DFT results

According to PBE, Ba4HfZrNb2O12 in P4/mmm has a formation energy of -3.05 eV per atom.